Simulation summary

Lu<sub>3</sub>IrO<sub>6</sub> [R-3], keeping the Sc<sub>3</sub>IrO<sub>6</sub> lattice
functional: HSE06
theoretical smallest direct gap: 4.206 eV